Formula & Space group & System & Method & Remark & A$_{iso}$(⁷⁷Se) [MHz] & Anisotropic ⁷⁷Se hyperfine coupling constant b (A∥ = a + 2b) [MHz] \\
\hline
β-gallium oxide & #12 & substitutional selenium on the oxygen site (Se$_{O}$), charge +1, spin 1/2, on the O site with 3 Ga at a mean 1.91 Å, about C1 symmetry, nucleus: Se with 3 Ga at 2.32 to 2.51 Å and 1 O at 2.56 Å, part of the defect and with the most spin & DD-PBE0 on HSE06 geometries & this charge is never the stable one; the isotropic part lacks core polarization & 278 & 319 \\
gallium arsenide & - & vacancy-selenium pair (V$_{Ga}$–Se$_{As}$), charge -1, spin 1/2, about Cs symmetry, nucleus: Se with 3 Ga at 2.48 Å, part of the defect, 3.8 Å from the atom with the most spin & DD-PBE0 on HSE06 geometries & probably depends on the cell's size; the isotropic part lacks core polarization & -4.62 & 2.94 \\